SnFeMn2 [P4/mmm]; DFT (PBEsol) (remark: without LO-TO splitting); highest optical phonon frequency at Γ: 291 1/cm
Pt5V [Cmmm], constrained to the TiPt5 lattice; DFT (PBEsol) (remark: without LO-TO splitting); highest optical phonon frequency at Γ: 210 1/cm
PtTa [Pmma], uniaxially strained by -1% along [001]; EAM (force field) (remark: doubtful: it relaxed to a cell whose proportions differ from the given one's by over 8%; without LO-TO splitting); highest optical phonon frequency at Γ: 159 1/cm
MgZn3S4 [P3m1]; DFT (r2SCAN) (remark: without LO-TO splitting); highest optical phonon frequency at Γ: 394 1/cm